DFT results

Calculations on the encounter complex in the gas-phase silyl-transfer reaction between CuI and Si2Cl6 yielding Cu(SiCl3) and SiCl3I (singlet spin state) with PBE0-D3(BJ)//ωB97X-D3(BJ) (remark: not checked against measurements) yield an enthalpy at 298 K with respect to the infinitely separated reactants of -73.6 kJ mol⁻¹.

Calculations on a Fe_Zr center in t-ZrO2 (under the most favourable growth conditions for the dopant, Δμ_Fe = -2.59 eV and Δμ_Zr = -8.96 eV relative to the elemental phases) with r2SCAN with HSE06 band edges (remark: not checked against measurements) yield a formation energy at the VBM for charge state +1 of 0.46 eV, a formation energy at the VBM for charge state 0 of 1.90 eV, a formation energy at the VBM for charge state -1 of 3.42 eV, a formation energy at the VBM for charge state -2 of 7.25 eV, a formation energy at the VBM for charge state -3 of 13.23 eV and a formation energy at the VBM for charge state -4 of 18.45 eV.

Calculations on C_O-Hf_Al in alpha-Al2O3 (charge 0, spin 1/2, about C1 symmetry, nucleus: Hf with 5 O at 1.99 to 2.15 Å and 1 C at 2.05 Å, part of the defect, 2.05 Å from the atom with the most spin) with r2SCAN on HSE06 geometries yield a N↑ − N↓ in the atom's Voronoi cell of 0.068 electrons.

Calculations on an O atom (neighbours Zn at 1.90 Å (which has 4 O), Zn at 1.93 Å (4 O), Zn at 2.06 Å (4 O), Ga at 2.06 Å (5 O); 3.17 Å from the defect) at interstitial H (charge -1; as H on metal; nearest metals Zn at 1.7 Å, Zn at 1.9 Å, Zn at 2.0 Å, Zn at 3.1 Å and Zn at 3.4 Å) in amorphous In-Ga-Zn oxide (In:Ga:Zn = 1:3:6) with HSE06 ΔSCF on r2SCAN geometries (remark: not checked against measurements; a learned potential made the glass; usually not the lowest form at this charge; includes a lasting rearrangement of the glass; without the cell's charged background, about 0.2 eV higher per unit of positive charge) yield an O 1s chemical shift in binding energy, referenced to the average of all O sites in the defect-free film of -0.27 eV.

With r2SCAN+rVV10 on r2SCAN geometries, we obtain for the recoil ejection of O from the surface of rearranged form of bare monoclinic HfO2(001) (kick along the outward normal to the O atom, which has 4 O-Hf bonds to the surface and lies 2.13 Å below the highest atom, 1.06 nm² cell at 0 K) (remark: not checked against measurements) a single-point removal energy of neutral O with no geometry optimization of 9.82 eV.

With transition-state theory on r2SCAN+rVV10, we obtain for a single Zr adatom at a close-packed step of Mo(110) (remark: this method missed its lab check on barriers; the slab's magnetism may be an artefact) a hopping rate per path along the step edge, at its foot, at 25 °C of 39000 s⁻¹, a hopping rate per path along the step edge, at its foot, at 100 °C of 1.4e+06 s⁻¹, a hopping rate per path along the step edge, at its foot, at 250 °C of 8.7e+07 s⁻¹ and a hopping rate per path along the step edge, at its foot, at 400 °C of 8.4e+08 s⁻¹.

Calculations on grain-boundary F in fcc Cu (Σ27 symmetric tilt, (115) plane, [1-10] axis) (solute coverage of one atom per 1.00 nm²) with RPBE (remark: only its sign in r2SCAN was checked against measurements) yield a free-surface minus interface segregation energy per solute atom (Rice-Wang, negative = embrittling), with the most stable site on either fracture surface of -2.35 eV.

Calculations on the band of the skeletal bend at OH bonded to Ga and In (mixed with the skeletal bend at C bonded to three C and N; In-O stretch of OH bonded to Ga and In; one mode per cell) at the reacting site before the step O-H* + O-SiH2(NHtBu)* → (O)2SiH2* + tBuNH2 (earlier: SiH2(NHtBu)2 binds at O-H and loses NHtBu as tBuNH2) on amorphous InGaZnO4 slab bearing 6.9 OH per square nanometer of surface (1.2 nm² supercell) with r2SCAN+rVV10 (remark: not checked against measurements; one small patch, and a learned potential made the glass; less sure, as it couples to atoms that were held) yield an infrared intensity per cell for polarization perpendicular to the surface of 0.0 km/mol.

Calculations on the reaction Ti-O + H2S → Ti-SH + H-O of one molecule with one Ti-O bond in TiO2 (amorphous) (attack at the Ti of one TiO6 unit, 1.96 Å bond taken as typical, leaving O shared by 3 Ti at 99° and 102° to this bond) with PBE0-D3(BJ) on r2SCAN+rVV10 geometries (remark: the same calculation in r2SCAN+rVV10 missed its lab check on reaction energies; a learned potential made the glass; other bonds change too; the search is unsure in glasses with a metal; the attacked bond doesn't fully break) yield an energy of the product minus that of the free molecule plus the empty glass of 2.15 eV.

With r2SCAN+rVV10 + spin-orbit coupling, we obtain for substitutional Lu on the Mo site in freestanding 2H-MoS2 monolayer (remark: such values missed their lab check) a (+/0) CTL above the VBM of -0.19 eV, a donor ionization energy (+/0) of 1.92 eV, an absolute (+1/0) transition level (vacuum level = 0) of -6.32 eV, an acceptor ionization energy (0/-) of 0.73 eV, a (0/-) CTL below the CBM of 1.00 eV and an absolute (0/-1) transition level (vacuum level = 0) of -5.39 eV.

With RPBE//rev-vdW-DF2, we obtain for the reaction Ni(iPr-dad)2* → Ni(iPr-dad)* + iPr-dad* on Al/Ni-terminated NiAl(110) precovered with 21.9 Ni per nm² (1.64 nm² cell, iPr-dad: 1,4-diisopropyl-1,4-diazabutadiene) (remark: the barrier may be far too high, as the path may not begin at the reactant's lowest pose; may include the slab's own magnetism; the program warned about an electronic state; DFT didn't follow the whole path; the reactant is unbound in this method, so this means little) an Ea from the adsorbed reactant of 0.48 eV.

Calculations on the transition state of the gas-phase addition WOF4 + SiH3N(CH3)2 → W(N(CH3)2)(SiH3O)F4 (singlet-state reaction) with ωB97X-D3(BJ) yield a r(Si–N) for the bond being broken of 2.03 Å, a Si–N Mayer BO (bond being broken) of 0.56, a W···N separation in the nascent bond of 2.13 Å, a Mayer bond order of the forming W-N bond of 0.69, a Si···O separation in the nascent bond of 1.85 Å and a Mayer bond order of the forming Si-O bond of 0.64.

With HSE06, we obtain for Be_Ga-Fe_Ga in monoclinic Ga2O3 (charge -1, spin 5/2, on the Ga site with 4 O at a mean 1.84 Å and the Ga site with 6 O at a mean 2.00 Å, about C1 symmetry, nucleus: O with 1 Be at 1.69 Å, 1 Fe at 1.91 Å and 1 Ga at 1.93 Å, 1.91 Å from the atom with the most spin) a smallest-magnitude principal value of the ¹⁷O hyperfine tensor of -7.68 MHz, a ¹⁷O A-tensor eigenvalue of intermediate magnitude of -12.5 MHz, a ¹⁷O A-tensor eigenvalue of largest magnitude of -17.7 MHz and a core contribution to the ¹⁷O Fermi contact term of 5.50 MHz.

Calculations on Mg_In-P_In in zinc-blende InP (charge -1, C1 symmetry, local vibrational mode: the 13th highest of 14 found about its light atoms, in a phonon gap) with r²SCAN (remark: further local modes may be missing) yield a squared amplitude of the normalized mass-weighted eigenvector on a nearby In atom (smaller value of 2 such atoms) of 0.02 and a displacement angle θ relative to ⟨100⟩ (defect Mg) of 22 °.

Calculations on interstitial C in TiN (Fm-3m) (C takes a site of N and pushes that atom out, under 1 bar each of CH4 and H2, if no compound forms) with PBEsol on rescaled r2SCAN geometries (remark: not checked against measurements) yield a log10 of the equilibrium concentration of dissolved C in atoms per host atom at 100 °C of -84.1, a log10 of the equilibrium concentration of dissolved C in atoms per host atom at 400 °C of -44.1 and a log10 of the equilibrium concentration of dissolved C in atoms per host atom at 800 °C of -25.3.

With RPBE on r2SCAN+rVV10 geometries, we obtain for a (100)-oriented tetragonal ZrO2 film (P42/nmc) sandwiched between short-circuited nitrogen-terminated TiN(111) electrodes (8-cation-layer film on the polar-phase lattice, indexed pseudocubically, 4-fold axis in the plane parallel to the polar phase's long axis, rock-salt TiN coherently strained to the film, sharp interfaces, monodomain) (remark: not checked against measurements; an electrode reconstructed) a magnitude of the normal component of the electric field within the film of 0.1 MV/cm.